First-principles data

With r2SCAN+rVV10, we obtain for the (0001) surface of PbBi4Te7 [P-3m1] (ending in Te over Bi, Te and Bi, from the bulk band edges) a CBM depth below vacuum of 4.49 eV.

Calculations on the (0001) surface of LaInPO [R-3m] (ending in O over La, from the bulk band edges) with DFT-HSE06 yield a CBM depth below vacuum of 1.25 eV.

Calculations on a (001)-oriented post-perovskite CaSnO3 surface (outermost layer CaO, subsurface O, from the bulk band edges) with DFT-r2SCAN yield a CBM depth below vacuum of 2.14 eV.

Calculations on the (102) surface of AgTaF6 [P42/mcm] (ending in F over F and F, from the bulk band edges) with DFT-HSE06 yield a CBM depth below vacuum of 3.48 eV.

With DFT-r2SCAN, we obtain for the (10-11) surface of PdHfF6 [R-3] (ending in half a plane of Pd over F, from the bulk band edges) a CBM depth below vacuum of 5.81 eV.

With DFT-HSE06, we obtain for a (011)-oriented LaCuTeS surface [P2_1/c] (outermost layer Te, subsurface La, from the bulk band edges) a CBM depth below vacuum of 3.25 eV.

Calculations on a (101)-oriented GaAl2N3 surface [Cm] (outermost layer Al3N3, subsurface Ga2AlN3, from the bulk band edges) with DFT-HSE06 yield a CBM depth below vacuum of 1.89 eV.

With DFT-r2SCAN, we obtain for a (011)-oriented monoclinic Ba2TiO4 surface (outermost layer O, subsurface O and Ba, from the bulk band edges) a CBM depth below vacuum of 0.28 eV.